Simulation summary

Calculations on CdInAsTe in #160 with DFT (r2SCAN) yield a crystal density of 5.63 g/cm3, a ΔE vs. competing phases of 43 meV atom⁻¹ and a N(E_F) of 0.00 per eV per atom. Calculations on Na4Bi2O in #10 with optB88-vdW yield a crystal density of 5.40 g/cm3, a ΔE vs. competing phases of 35 meV atom⁻¹ and a N(E_F) of 0.24 per eV per atom.